C on O's site near the interface of amorphous HfO2 on amorphous InGa3Zn2O8, 0.1 Å into the amorphous HfO2 from interface 1 by hybrid DFT (HSE06) (remark: one site in one model; one charge is only metastable; includes a wider rearrangement of the stack; this method missed its lab check) → defect level (+6/+4) above E_V of a-InGa3Zn2O8 3.45 eV, defect level (+1/0) above E_V of a-InGa3Zn2O8 3.69 eV, defect level (0/-1) above E_V of a-InGa3Zn2O8 4.06 eV
defect complex of W_Ga and H near the interface of amorphous Al2O3 on amorphous InGa3Zn2O8, z = 6.4 Å into amorphous InGa3Zn2O8, with z = 0 at interface 1 by hybrid DFT (HSE06) (remark: one site in one model; the glass itself may hold the carrier; includes a wider rearrangement of the stack; an unsure charge correction; not checked against measurements) → defect level (+4/+3) above E_V of a-InGa3Zn2O8 2.45 eV